DFT results

corundum (aluminium oxide), gallium–lanthanum defect pair (Ga_{Al}–La_{Al}), charge -1, spin 1/2, about C1 symmetry, nucleus: O with 3 Al at 1.81 to 1.92 Å and 1 Ga at 1.98 Å, 1.98 Å from the atom with the most spin; PBEsol on HSE06 geometries (remark: this charge is never the stable one); Fermi contact hyperfine coupling a_iso of ¹⁷O -150 MHz; electron–nuclear dipolar coupling constant T for ¹⁷O (A∥ = A_iso + 2T) -15.8 MHz; ¹⁷O quadrupole coupling constant 1.79 MHz; spin-up minus spin-down electron count in the atom's Voronoi cell 0.108 electrons
m-hafnium dioxide, carbon–titanium defect pair (C_{O}–Ti_{Hf}), charge +1, spin 1/2, on the O site with 3 Hf at a mean 2.08 Å, about C1 symmetry, nucleus: O with 2 Hf at 2.01 to 2.02 Å and 1 Ti at 2.23 Å, 2.59 Å from the atom with the most spin; DD-PBE0 on HSE06 geometries (remark: this charge is never the stable one); Fermi contact hyperfine coupling a_iso of ¹⁷O -9.96 MHz; electron–nuclear dipolar coupling constant T for ¹⁷O (A∥ = A_iso + 2T) -5.72 MHz; spin-up minus spin-down electron count in the atom's Voronoi cell 0.040 electrons
monoclinic zirconium oxide, bismuth substituting for zirconium, charge 0, spin 1/2, about C1 symmetry, nucleus: O with 3 Zr at 2.16 to 2.27 Å and 1 Bi at 2.28 Å, 2.28 Å from the atom with the most spin; r²SCAN on HSE06 geometries (remark: this charge is never the stable one; in a test radical the isotropic part was over 25% off the all-electron value); Fermi contact hyperfine coupling a_iso of ¹⁷O -28.4 MHz; electron–nuclear dipolar coupling constant T for ¹⁷O (A∥ = A_iso + 2T) -15.3 MHz